Crystal	Symmetry	System	Method	Remark	Result
Sr4RhNbO8	Cmmm	T/K = 300	r²SCAN	-	cubic forces at classical thermal displacements percent of harmonic 14; four phonon percent of heat carrying phonons scattering 20; tunnelling percent of conductivity 14
YZnSn	P6_3/mmc	-	r²SCAN	-	plasma energy 2.2 eV; root mean square Fermi speed 0.53 ×10⁶ m/s; coupling weighted logarithmic mean phonon energy 14 meV; coupling weighted root mean square phonon energy 16 meV; lambda times mean square phonon energy 37 meV²; phonon energy below which half of lambda lies 16 meV
Cs3Er2I9	P6_3/mmc	-	r2SCAN and r2SCAN+rVV10	-	highest polar longitudinal frequency 168 cm-1
gillespite-type CaCrSi4O10	-	-	r2SCAN+U	-	rms displacement along one axis at 0 K (Ca) 0.050 Å; rms displacement along one axis at 0 K (Cr) 0.043 Å; rms displacement along one axis at 0 K (Si) 0.042 Å; rms displacement along one axis at 0 K (O) 0.063 Å
Mg2FeNbO6	R3	T/K = 300	r2SCAN+U	-	frequency below which heat is carried (50%) 81 cm-1; frequency below which heat is carried (90%) 178 cm-1
ordered ZnSn0.5Ge0.5P2	I-4	-	r²SCAN	-	mean longitudinal polar phonon 43 meV
monoclinic strontium metaniobate	-	electrons	r2SCAN + SOC	-	Seebeck coefficient at 900 K (doping 1e+18 per cm³) -768 μV/K; Seebeck coefficient at 900 K (doping 1e+19 per cm³) -570 μV/K; Seebeck coefficient at 900 K (doping 1e+20 per cm³) -372 μV/K; Seebeck coefficient at 900 K (doping 1e+21 per cm³) -180 μV/K
2H-molybdenum ditelluride	-	Mo 3d5/2 core level	HSE06	-	binding energy from the valence band top 226.69 eV
LiHoGe	P-62m	-	r2SCAN + SOC	The undoped crystal's own electrons and holes change the coefficient by 10 μV/K or more up to 10²⁰ per cm³ at 300 K, up to 10²⁰ at 600 K and up to 10²¹ at 900 K, and the second set's often at heavier doping and lower temperature too. Those values, of which some even have their sign reversed, hang on the overlap, and on giving electrons and holes the same relaxation time. r2SCAN can close a real gap. In the DFT code and without spin-orbit coupling, HSE06 gives these bands no gap	undoped conductivity over relaxation time (300 K) 13 ×10¹⁸ per Ω m s; undoped conductivity over relaxation time (600 K) 18 ×10¹⁸ per Ω m s; undoped conductivity over relaxation time (900 K) 24 ×10¹⁸ per Ω m s
Ca4Ni3C5	C2/m	-	HSE06 + SOC	-	undoped Seebeck coefficient with scattering by density of states (300 K) -21 μV/K; undoped Seebeck coefficient with scattering by density of states (600 K) -41 μV/K; undoped Seebeck coefficient with scattering by density of states (900 K) -47 μV/K
Mg2Al2Te2S3	P-3m1	electrons	HSE06 + SOC	-	Seebeck coefficient at 300 K (doping 1e+18 per cm³) -499 μV/K; Seebeck coefficient at 300 K (doping 1e+19 per cm³) -305 μV/K; Seebeck coefficient at 300 K (doping 1e+20 per cm³) -139 μV/K; Seebeck coefficient at 300 K (doping 1e+21 per cm³) -37 μV/K
NiTi2O2(PO4)2	P2_1/c	-	r2SCAN+U and HSE06	-	highest polar longitudinal frequency 1220 cm-1
ordered Hg0.5Zn0.5Te	Pmn2_1	holes	r2SCAN + SOC	The undoped crystal's own electrons and holes change the coefficient by 10 μV/K or more up to 10¹⁸ per cm³ at 600 K and up to 10¹⁹ at 900 K, and the second set's often at heavier doping and lower temperature too. Those values, of which some even have their sign reversed, hang on the gap, and on giving electrons and holes the same relaxation time. r2SCAN usually makes a gap too narrow. HSE06 gives these bands a gap of 0.72 eV	Seebeck coefficient at 300 K (doping 1e+18 per cm³) 344 μV/K; Seebeck coefficient at 300 K (doping 1e+19 per cm³) 175 μV/K; Seebeck coefficient at 300 K (doping 1e+20 per cm³) 75 μV/K; Seebeck coefficient at 300 K (doping 1e+21 per cm³) 27 μV/K
Zn4MnTe4Se	I-4	T/K = 300	r2SCAN+rVV10	-	lattice thermal conductivity within one 100 nm grain (a) 3.6 W/(m K); lattice thermal conductivity within one 100 nm grain (b) 3.6 W/(m K); lattice thermal conductivity within one 100 nm grain (c) 3.5 W/(m K)
half-Heusler HfCoBi	F-43m	at 600 K	r²SCAN	-	frequency below which heat is carried in 100 nm grains (50%) 87 cm-1; frequency below which heat is carried in 100 nm grains (90%) 134 cm-1
NiCrTiS4	Imma	T/K = 300	r²SCAN	-	frequency below which heat is carried (50%) 54 cm-1; frequency below which heat is carried (90%) 145 cm-1